First-principles data

At the Eliashberg theory (on r2SCAN's linear response, with PBEsol's spin-orbit correction) level, TaY4N5 (space group I4) shows a γ (r2SCAN, with SOC correction if any) of 7.92 mJ/(mol K²), a r2SCAN superconducting critical temperature from the anisotropic Eliashberg equations with any spin–orbit coupling (SOC) correction applied of 2.6 K, an electron-phonon mass enhancement parameter λ of 0.52, a superconducting Tc within the isotropic approximation to Eliashberg theory of 2.6 K, a superconducting gap variation across the Fermi surface (r2SCAN, SOC-corrected where applicable) of 35 % and a clean-limit London penetration depth (r2SCAN, with any spin-orbit correction) of 52 nm.

According to r2SCAN+rVV10, Pt5Cr (space group Cmmm) has a mass density of 19.21 g/cc, a signed distance to the hull of all other phases (positive above) of -3 meV per atom, a cohesion energy of 5.96 eV/atom and a total DOS at the Fermi energy of 1.20 per eV per atom.

At the DFT (r2SCAN) level, the Ga3AgP2Se2 (001) surface (space group P-4m2) shows an ionization potential (IP) of 5.1 eV.

At the DFT (r2SCAN) level, In3ZrMg2 (space group Cmmm) shows a formation energy per atom of -0.3 eV/atom.

According to r2SCAN+rVV10, MgHg3S4 (space group P-43m) has a net magnetization of 0.0 μB/atom.

According to DFT (r2SCAN), Cu5Ni3 (space group Cmmm) has a rigidity modulus of 65 GPa and a modulus of elasticity of 174 GPa.

According to hybrid DFT (HSE06), BiPbO2Br (space group I4mm) has a calculated smallest direct band-gap energy Eg,dir of 2.95 eV. Measurements on BiPbO2Br (I4/mmm) find a band gap of 2.47 eV.

According to DFT (r2SCAN), CuYBaS3 (space group Cmcm) has a mass density of 4.61 g/cc, a signed distance to the hull of all other phases (positive above) of -59 meV per atom and a cohesion energy of 5.14 eV/atom.

At the HSEsol level, Ba4In6O13 (space group Iba2) shows a net magnetization of 0.0 μB/atom.

At the a calculation of effective masses (r2SCAN on HSE06's structure, without spin-orbit coupling) level, MgZn3O4 (space group Cm) shows an energy separation to the next band at the valence band maximum of 0.02 eV.

According to DFT (r2SCAN), Ni2Mn (space group Cmmm) (remark: the magnetic order is undecided) has a net magnetization of 1.6 μB/atom.

At the DFT (r2SCAN) level, CdY4S2 (space group Cmcm) shows a bulk modulus of 74 GPa.